Simulation summary

Q: What does optB88-vdW give for Sn_Sb in Heusler MgPd₂Sb (1 out of 8) (remark: doubtful: it includes the strain energy of another functional's geometry)?
A: The substitution energy is -0.27 eV.

Q: What does r2SCAN+rVV10 give for Ag_Mg in tetragonal MgCuIn₄ [I4/mcm, no. 140] (1 out of 4)?
A: The substitution energy is 0.11 eV.

Task: estimate the LDA result for Nb_W in monoclinic W₂OF₈ [C2/m, no. 12] (1 out of 6).
Answer: substitution energy -2.98 eV

Q: What does HSE06 give for Se_O (next to 2 Al and 2 Mg) in orthorhombic magnesium aluminate (MgAl₂O₄) [Cmcm, no. 63] (1 out of 40)?
A: The substitution energy is 7.99 eV.

Task: estimate the LDA result for Cr substituting for Mo in cubic perovskite BaMoO3 [Pm-3m] (1 in 8) (remark: doubtful: it includes the strain energy of another functional's geometry).
Answer: substitution energy 0.70 eV

Q: What does HSE06 give for Sb_As (next to 2 Si) in monoclinic Ba₃Si₂As₄ [C2/c, no. 15] (1 out of 16)?
A: The substitution energy is 0.60 eV.

Q: What does LDA give for S_O in monoclinic AgNCO [P2₁/m, no. 11] (1 out of 8) (remark: doubtful: it includes the strain energy of another functional's geometry)?
A: The substitution energy is 0.97 eV.

Q: What does PBEsol give for Pb substituting for Nb (site 2 of 2) in Nb2C [Pnma] (1 in 16)?
A: The substitution energy is 4.14 eV.

Q: What does r2SCAN+rVV10 give for Sb_Te (site 2 of 4) in monoclinic Hg₂ZnSTe₂ [Cm, no. 8] (1 out of 12)?
A: The substitution energy is 0.97 eV.

Task: estimate the PET-MAD-S 1.6 (machine-learned potential) result for Bi_Ge in tetragonal LaZrGe [I4/mmm, no. 139] (1 out of 10).
Answer: substitution energy 0.05 eV

Q: What does optPBE-vdW give for Pb_Sb (3-fold site) in trigonal InSb₂Se₃ [P-3m1, no. 164] (1 out of 12)?
A: The substitution energy is 0.41 eV.

Q: What does LDA give for Al substituting for Si in Hg2SiTe4 [I-4] (1 in 5)?
A: The substitution energy is -0.61 eV.

Task: estimate the r²SCAN result for Pb_Mo in scheelite-type barium molybdate (1 out of 4).
Answer: substitution energy 10.16 eV

Q: What does OFR2 give for Ge substituting for In in Mg2AgInTe4 [I-42m] (1 in 4)?
A: The substitution energy is 1.53 eV.

Q: What does r2SCAN+SOC give for Hf substituting for Ga (6-fold site) in β-Ga2O3 [C2/m] (1 in 12)?
A: The substitution energy is -2.49 eV.

Q: What does PBEsol give for Bi_In (11-fold site) in trigonal Ni₂In₃ [P-3m1, no. 164] (1 out of 18)?
A: The substitution energy is 0.76 eV.

Q: What does PBEsol give for Cd_Ca in orthorhombic SrCaAg₃ [Cmcm, no. 63] (1 out of 6)?
A: The substitution energy is 0.38 eV.

Task: estimate the optB86b-vdW result for Cl_O (next to 1 Ga and 1 Si) in trigonal Ca₃Ga₃Si₂TaO₁₄ [P321, no. 150] (1 out of 28) (remark: doubtful: it includes the strain energy of another functional's geometry).
Answer: substitution energy 4.75 eV

Q: What does PBEsol give for Fe substituting for Pt in Y2PtAg [P4/mmm] (1 in 8)?
A: The substitution energy is 2.79 eV.

Q: What does HSE06 give for Ru_Fe in tetragonal iron(III) fluoride (FeF₃) [I4₁/amd, no. 141] (1 out of 8)?
A: The substitution energy is 3.31 eV.

Task: estimate the SevenNet-l3i5+D3(BJ) (machine-learned potential) result for O_Cl (site 2 of 2) in rhombohedral Cu₂SnCl₆ [R3, no. 146] (1 out of 24).
Answer: substitution energy 0.67 eV

Task: estimate the r2SCAN+SOC result for Ta substituting for Al in NiAs-type AlAs [P63/mmc] (1 in 18) (remark: doubtful: it includes the strain energy of another functional's geometry).
Answer: substitution energy 0.34 eV

Task: estimate the r2SCAN+rVV10 result for Pb_Al in cubic Sc₆Al₂N [Fm-3m, no. 225] (1 out of 8).
Answer: substitution energy -0.35 eV

Task: estimate the HSE06 result for Ge_B (site 2 of 2) in monoclinic Ca₄LuB₃O₁₀ [Cm, no. 8] (1 out of 6).
Answer: substitution energy 5.21 eV